Calculated properties

With GGA-PBEsol, we obtain for a neutral Ni vacancy (site 3 of 3) in HfZrNi2Al2 (#189) (36-atom supercell) an average DOS within approximately ±0.4 eV of the Fermi level of 0.556 states/eV per atom.
With GGA-PBE, we obtain for In2PSb (#156) an average DOS within approximately ±0.4 eV of the Fermi level of 0.066 states/eV per atom.
With GGA-PBE, we obtain for CrB-type NiB an average DOS within approximately ±0.4 eV of the Fermi level of 0.309 states/eV per atom.
With r²SCAN, we obtain for a neutral Al vacancy (4-fold site) in BaAl4 (#139) (45-atom supercell) an average DOS within approximately ±0.4 eV of the Fermi level of 0.261 states/eV per atom.
With LDA+SOC, we obtain for Cu substituting for Pd in Pd (Fm-3m) (12.5% Cu) an average DOS within approximately ±0.4 eV of the Fermi level of 1.302 states/eV per atom.
Calculations on a nanosheet of Ti3TeS2Se3 with DFT-LDA yield an average DOS within approximately ±0.4 eV of the Fermi level of 0.329 states/eV per atom.
With GGA-PBE, we obtain for a neutral O vacancy (next to 2 Nb) in Sr2NbTiO6 (#123) (30-atom supercell) an average DOS within approximately ±0.4 eV of the Fermi level of 0.278 states/eV per atom.
Calculations on HfTi3N4 (#221) with DFT-LDA yield an average DOS within approximately ±0.4 eV of the Fermi level of 0.405 states/eV per atom, a polycrystalline shear modulus in the Voigt-Reuss-Hill approximation of 200.7 GPa, a Hill Young's modulus EH of 494.9 GPa, a ΔE_mix vs. Fm-3m TiN and Fm-3m HfN of 39.94 meV per atom, a νH of 0.233 and a polycrystalline longitudinal sound velocity of 8.441 km s⁻¹.
With DFT-LDA, we obtain for Bi substituting for Si in Y5Si3 (P63/mcm) (16.7% Bi) an average DOS within approximately ±0.4 eV of the Fermi level of 0.706 states/eV per atom.
Calculations on Bi incorporated on the Se sublattice (site 5 of 8) in TaWMo2Se8 (#156) (1 of 24 replaced) with GFN1-xTB (tight binding) yield an average DOS within approximately ±0.4 eV of the Fermi level of 0.211 states/eV per atom.
With GGA-PBEsol, we obtain for a neutral C-on-N antisite (site 1 of 2) in Ti4CN3 (#65) (32-atom supercell) an average DOS within approximately ±0.4 eV of the Fermi level of 0.343 states/eV per atom.
With PBE+D3(BJ), we obtain for α-TiCl3 an average DOS within approximately ±0.4 eV of the Fermi level of 0.618 states/eV per atom, a DOS spin polarization near EF of 93.52 % and a highest spin magnetic moment among all atomic sites of 0.757 μB.